{"compound": "Mg₃Ti₂AlB₁₂", "space_group": "P6mm, #183", "system": "spin-orbit: if heavy", "method": "anisotropic Eliashberg theory in r²SCAN", "anisotropic Migdal–Eliashberg critical temperature Tc (r²SCAN, SOC-corrected where applicable) [K]": 40.6}
{"compound": "CuBe₄", "space_group": "I4/m, #87", "system": "spin-orbit: if heavy", "method": "anisotropic Eliashberg theory in r²SCAN", "anisotropic Migdal–Eliashberg critical temperature Tc (r²SCAN, SOC-corrected where applicable) [K]": 1.6}
{"compound": "LiCdIn2", "space_group": "P4/mmm", "system": "spin-orbit: if heavy", "method": "anisotropic Eliashberg theory in r²SCAN", "anisotropic Migdal–Eliashberg critical temperature Tc (r²SCAN, SOC-corrected where applicable) [K]": 1.3}
{"compound": "Ti₄N₃Cl₂", "space_group": "P3̄m1, #164", "system": "spin-orbit: if heavy", "method": "anisotropic Eliashberg theory in r²SCAN", "anisotropic Migdal–Eliashberg critical temperature Tc (r²SCAN, SOC-corrected where applicable) [K]": 4.9}
{"compound": "Sc₄CON₂", "space_group": "R3̄m, #166", "system": "spin-orbit: if heavy", "method": "anisotropic Eliashberg theory in r²SCAN", "anisotropic Migdal–Eliashberg critical temperature Tc (r²SCAN, SOC-corrected where applicable) [K]": 1.1}
{"compound": "Ti₂CO", "space_group": "R3̄m, #166", "system": "spin-orbit: if heavy", "method": "anisotropic Eliashberg theory in r²SCAN", "anisotropic Migdal–Eliashberg critical temperature Tc (r²SCAN, SOC-corrected where applicable) [K]": 1.5}
{"compound": "ZrNb₂C₃", "space_group": "P4/nmm, #129", "system": "spin-orbit: if heavy", "method": "anisotropic Eliashberg theory in r²SCAN", "anisotropic Migdal–Eliashberg critical temperature Tc (r²SCAN, SOC-corrected where applicable) [K]": 16.1}
{"compound": "BaLa₅In₂", "space_group": "P4/mmm, #123", "system": "spin-orbit: if heavy", "method": "anisotropic Eliashberg theory in r²SCAN", "anisotropic Migdal–Eliashberg critical temperature Tc (r²SCAN, SOC-corrected where applicable) [K]": 11.1}
{"compound": "Y₃InCN", "space_group": "P6₃mc, #186", "system": "spin-orbit: if heavy", "method": "anisotropic Eliashberg theory in r²SCAN", "anisotropic Migdal–Eliashberg critical temperature Tc (r²SCAN, SOC-corrected where applicable) [K]": 0.8}
{"compound": "antiperovskite Sc₃AlN", "method": "anisotropic Eliashberg theory in r²SCAN", "anisotropic Migdal–Eliashberg critical temperature Tc (r²SCAN, SOC-corrected where applicable) [K]": 0.0}
{"compound": "Ca₂ScO₃", "space_group": "Immm, #71", "method": "anisotropic Eliashberg theory in r²SCAN", "anisotropic Migdal–Eliashberg critical temperature Tc (r²SCAN, SOC-corrected where applicable) [K]": 0.3}
{"compound": "Sc₂TiN₃", "space_group": "P3̄m1, #164", "system": "spin-orbit: if heavy", "method": "anisotropic Eliashberg theory in r²SCAN", "anisotropic Migdal–Eliashberg critical temperature Tc (r²SCAN, SOC-corrected where applicable) [K]": 0.4}